DFT results

A surface Ir atom (bonded to 9 Ir, and to C and Ru of the adsorbate; 0.2 Å above the adsorbate-free surface's top heavy atom) beside intact adsorbed RuCp2 on bare Ir(111) (coverage 0.98 per nm²) was studied in r2SCAN ΔSCF on r2SCAN+rVV10 geometries (remark: its lab check passed, but had no case like this; partly dissociated, with a bond stretched by over 18%; at best metastable, as a reacted form is lower), where its Ir 4f7/2 binding energy (referenced to the Fermi level, calibrated to one measured line) equals 60.41 eV, its Ir 4f7/2 CLS relative to the substrate component equals -0.40 eV, its initial-state Ir 4f7/2 chemical shift referenced to the substrate signal equals -0.52 eV and its final-state relaxation term in BE(Ir 4f7/2) − BE(substrate Ir 4f7/2) equals 0.12 eV.